First-principles data

orthorhombic In<sub>4</sub>MgSr in Immm by r2SCAN → reflectance at a wavelength of 450 nm 70 %, reflectance at a wavelength of 550 nm 68 %, reflectance at a wavelength of 633 nm 69 %, reflectance at a wavelength of 650 nm 68 %
tetragonal Zn<sub>4</sub>Cu<sub>4</sub>Hf in I4/mmm by r2SCAN → reflectance at a wavelength of 450 nm 58 %, reflectance at a wavelength of 550 nm 61 %, reflectance at a wavelength of 633 nm 62 %, reflectance at a wavelength of 650 nm 62 %
triclinic SnGa<sub>6</sub>Zn in P-1 by r2SCAN → reflectance at a wavelength of 450 nm 85 %, reflectance at a wavelength of 550 nm 80 %, reflectance at a wavelength of 633 nm 77 %, reflectance at a wavelength of 650 nm 77 %
BaPd4Ga4 in I4/m by r2SCAN → reflectance at a wavelength of 450 nm 49 %, reflectance at a wavelength of 550 nm 56 %, reflectance at a wavelength of 633 nm 63 %, reflectance at a wavelength of 650 nm 63 %
trigonal Y<sub>3</sub>As<sub>2</sub>P in P-3m1 by r2SCAN → reflectance at a wavelength of 450 nm 35 %, reflectance at a wavelength of 550 nm 35 %, reflectance at a wavelength of 633 nm 36 %, reflectance at a wavelength of 650 nm 37 %
trigonal NbHg<sub>3</sub>F<sub>6</sub> in P-31m by r2SCAN+rVV10 → reflectance at a wavelength of 450 nm 62 %, reflectance at a wavelength of 550 nm 65 %, reflectance at a wavelength of 633 nm 66 %, reflectance at a wavelength of 650 nm 66 %
tetragonal CuLaON in P4/nmm by r2SCAN → reflectance at a wavelength of 450 nm 25 %, reflectance at a wavelength of 550 nm 23 %, reflectance at a wavelength of 633 nm 20 %, reflectance at a wavelength of 650 nm 22 %
trigonal Au<sub>2</sub>Ag in P-3m1 by r2SCAN → reflectance at a wavelength of 450 nm 55 %, reflectance at a wavelength of 550 nm 77 %, reflectance at a wavelength of 633 nm 90 %, reflectance at a wavelength of 650 nm 91 %
orthorhombic AlMnP in Pnma by r2SCAN → reflectance at a wavelength of 450 nm 51 %, reflectance at a wavelength of 550 nm 54 %, reflectance at a wavelength of 633 nm 53 %, reflectance at a wavelength of 650 nm 53 %
cubic Mg<sub>6</sub>Sr<sub>4</sub>F<sub>19</sub> in I23 by r2SCAN → reflectance at a wavelength of 450 nm 1 %, reflectance at a wavelength of 550 nm 0.0 %, reflectance at a wavelength of 633 nm 1 %, reflectance at a wavelength of 650 nm 2 %
TaMnGaC in P63mc by r2SCAN → reflectance at a wavelength of 450 nm 49 %, reflectance at a wavelength of 550 nm 52 %, reflectance at a wavelength of 633 nm 51 %, reflectance at a wavelength of 650 nm 51 %
orthorhombic Mn<sub>7</sub>C<sub>3</sub> in Pnma by r2SCAN → reflectance at a wavelength of 450 nm 50 %, reflectance at a wavelength of 550 nm 51 %, reflectance at a wavelength of 633 nm 51 %, reflectance at a wavelength of 650 nm 51 %
tetragonal Pt<sub>3</sub>Y<sub>2</sub>GeSi<sub>4</sub> in P-4m2 by r2SCAN → reflectance at a wavelength of 450 nm 50 %, reflectance at a wavelength of 550 nm 52 %, reflectance at a wavelength of 633 nm 52 %, reflectance at a wavelength of 650 nm 51 %
cubic Pd<sub>2</sub>MgSc in Fm-3m by r2SCAN → reflectance at a wavelength of 450 nm 39 %, reflectance at a wavelength of 550 nm 46 %, reflectance at a wavelength of 633 nm 48 %, reflectance at a wavelength of 650 nm 46 %
CaGa2Al in Cmcm by r2SCAN → reflectance at a wavelength of 450 nm 66 %, reflectance at a wavelength of 550 nm 60 %, reflectance at a wavelength of 633 nm 57 %, reflectance at a wavelength of 650 nm 58 %
monoclinic Ru<sub>2</sub>Y<sub>2</sub>B<sub>2</sub>C in C2/m by r2SCAN → reflectance at a wavelength of 450 nm 43 %, reflectance at a wavelength of 550 nm 46 %, reflectance at a wavelength of 633 nm 47 %, reflectance at a wavelength of 650 nm 47 %
tetragonal Sn<sub>2</sub>ZnEr in P4/nmm by r2SCAN → reflectance at a wavelength of 450 nm 60 %, reflectance at a wavelength of 550 nm 56 %, reflectance at a wavelength of 633 nm 54 %, reflectance at a wavelength of 650 nm 54 %
tetragonal Fe<sub>2</sub>YB<sub>2</sub>C in I4/mmm by r2SCAN → reflectance at a wavelength of 450 nm 50 %, reflectance at a wavelength of 550 nm 54 %, reflectance at a wavelength of 633 nm 52 %, reflectance at a wavelength of 650 nm 51 %
Sr2MgPd2 in C2/m by r2SCAN → reflectance at a wavelength of 450 nm 45 %, reflectance at a wavelength of 550 nm 51 %, reflectance at a wavelength of 633 nm 58 %, reflectance at a wavelength of 650 nm 58 %
tetragonal BiIn<sub>3</sub>Hf<sub>12</sub> in P4/mmm by r2SCAN → reflectance at a wavelength of 450 nm 50 %, reflectance at a wavelength of 550 nm 54 %, reflectance at a wavelength of 633 nm 60 %, reflectance at a wavelength of 650 nm 60 %
monoclinic Mo<sub>7</sub>V<sub>3</sub> in C2/m by r2SCAN → reflectance at a wavelength of 450 nm 57 %, reflectance at a wavelength of 550 nm 60 %, reflectance at a wavelength of 633 nm 60 %, reflectance at a wavelength of 650 nm 60 %
CaRuRhP2 in I-4m2 by r2SCAN → reflectance at a wavelength of 450 nm 42 %, reflectance at a wavelength of 550 nm 51 %, reflectance at a wavelength of 633 nm 49 %, reflectance at a wavelength of 650 nm 50 %
monoclinic SnTl<sub>2</sub>TeSe in P2<sub>1</sub>/m by r2SCAN+rVV10 → reflectance at a wavelength of 450 nm 48 %, reflectance at a wavelength of 550 nm 47 %, reflectance at a wavelength of 633 nm 46 %, reflectance at a wavelength of 650 nm 45 %
hexagonal ZnAuY in P-62m by r2SCAN → reflectance at a wavelength of 450 nm 58 %, reflectance at a wavelength of 550 nm 59 %, reflectance at a wavelength of 633 nm 50 %, reflectance at a wavelength of 650 nm 50 %